Within HSE06 hybrid DFT, NiCu (No. 187) is found to have an average DOS within approximately ±0.2 eV of the Fermi level of 0.497 states/eV per atom and an average v_F of 5.987 10⁵ m/s.

Within GGA-PBEsol, Cu2PdZn3 (P4/mmm) is found to have an average DOS within approximately ±0.2 eV of the Fermi level of 0.298 states/eV per atom, a direction-averaged Drude plasma frequency of 8.015 eV, an in-plane Drude plasma frequency of 8.259 eV, a c-axis Drude plasma frequency of 7.504 eV, an orientationally averaged ρλ figure of merit of 8.135 10⁻¹⁶ Ω m² and a ρλ perpendicular to the c-axis of 7.509 10⁻¹⁶ Ω m².

ZrMoN (P4/nmm) was studied in r2SCAN meta-GGA, where its average DOS within approximately ±0.2 eV of the Fermi level equals 0.398 states/eV per atom.

BaIrGe (P4/nmm) (-1.5% biaxial strain in the (001) plane) was studied in DFT-LDA, where its average DOS within approximately ±0.2 eV of the Fermi level equals 0.766 states/eV per atom.

Within r2SCAN-L, V2MoCr (Fm-3m) (+0.75% uniaxial strain along [110]) is found to have an average DOS within approximately ±0.2 eV of the Fermi level of 0.894 states/eV per atom, an average v_F of 4.819 10⁵ m/s, a strain energy per atom of 0.356 meV per atom and a tension-positive uniaxial stress of 0.967 GPa.

Within mTASK, CdSn4O5 (I-4m2) (on the lattice of CdZn4O5) is found to have an average DOS within approximately ±0.2 eV of the Fermi level of 0.198 states/eV per atom.

CaNiAuSi2 (No. 119) was studied in r2SCAN meta-GGA, where its average DOS within approximately ±0.2 eV of the Fermi level equals 0.501 states/eV per atom.

HfCuGe (No. 129) was studied in GGA-PBEsol, where its average DOS within approximately ±0.2 eV of the Fermi level equals 0.336 states/eV per atom, its direction-averaged Drude plasma frequency equals 4.851 eV, its in-plane Drude plasma frequency equals 4.896 eV, its c-axis Drude plasma frequency equals 4.758 eV, its orientationally averaged ρλ figure of merit equals 13.86 10⁻¹⁶ Ω m² and its ρλ perpendicular to the c-axis equals 14.09 10⁻¹⁶ Ω m².

Within HSE06 hybrid DFT, RbAuS (P-6m2) (on the lattice of RbAgS) is found to have an average DOS within approximately ±0.2 eV of the Fermi level of 0.040 states/eV per atom.

Within HSE06 hybrid DFT, PbSi7 (No. 156) is found to have an average DOS within approximately ±0.2 eV of the Fermi level of 0.115 states/eV per atom.

NbCr3 (No. 71) (on the lattice of VCr3) was studied in revTPSS, where its average DOS within approximately ±0.2 eV of the Fermi level equals 0.578 states/eV per atom and its average v_F equals 5.614 10⁵ m/s.

Within GGA-PBEsol, Cu3Au2Sn (C2/m) (-1% biaxial strain in the (010) plane) is found to have an average DOS within approximately ±0.2 eV of the Fermi level of 0.303 states/eV per atom, a strain energy per atom of 0.543 meV per atom and an average in-plane stress (tensile positive) of -0.511 GPa.

MgRuNiAl (F-43m) was studied in HSE06 hybrid DFT, where its average DOS within approximately ±0.2 eV of the Fermi level equals 0.278 states/eV per atom, its average v_F equals 8.282 10⁵ m/s, its polycrystalline shear modulus in the Voigt-Reuss-Hill approximation equals 97.41 GPa, its Young's modulus (Voigt–Reuss–Hill average) equals 242.5 GPa, its elastic tensor component C11 equals 272.0 GPa and its elastic tensor component C12 equals 101.4 GPa.

Ba2Zn2SiIn (No. 187) was studied in r2SCAN meta-GGA, where its average DOS within approximately ±0.2 eV of the Fermi level equals 0.488 states/eV per atom.

NbMoCN (R3m) was studied in GGA-PBEsol, where its average DOS within approximately ±0.2 eV of the Fermi level equals 0.393 states/eV per atom and its average v_F equals 5.226 10⁵ m/s.

Within rev-vdW-DF2, BaSrNi2Si2 (P4mm) is found to have an average DOS within approximately ±0.2 eV of the Fermi level of 0.676 states/eV per atom.

TiP-type HfP (P63/mmc) was studied in HSE06 hybrid DFT, where its average DOS within approximately ±0.2 eV of the Fermi level equals 0.211 states/eV per atom.

ZrPt4Sn (No. 216) (on the lattice of ZrNi4Sn) was studied in GGA-PBEsol, where its average DOS within approximately ±0.2 eV of the Fermi level equals 0.294 states/eV per atom.

SrIrO3 (Imma) was studied in GGA-PBEsol, where its average DOS within approximately ±0.2 eV of the Fermi level equals 0.717 states/eV per atom.

Within SOGGA, CaMgAgEu (F-43m) (remark: not the ground state) is found to have an average DOS within approximately ±0.2 eV of the Fermi level of 1.520 states/eV per atom, an average v_F of 2.454 10⁵ m/s, a spin polarization near E_F of 45.61 % and a maximum local spin moment of 6.576 μ_B.

Within HISS, Sn3C (P63mc) is found to have an average DOS within approximately ±0.2 eV of the Fermi level of 0.345 states/eV per atom.

Within vdW-DF-C09, Cu3Au-type Pt3Sn is found to have an average DOS within approximately ±0.2 eV of the Fermi level of 0.312 states/eV per atom and an average v_F of 3.036 10⁵ m/s.

Ca2Pd2Cu (No. 71) was studied in r2SCAN meta-GGA, where its average DOS within approximately ±0.2 eV of the Fermi level equals 0.317 states/eV per atom, its direction-averaged Drude plasma frequency equals 4.730 eV and its orientationally averaged ρλ figure of merit equals 16.86 10⁻¹⁶ Ω m².

Within optB86b-vdW, Ag2In2Se3S (No. 6) is found to have an average DOS within approximately ±0.2 eV of the Fermi level of 0.059 states/eV per atom.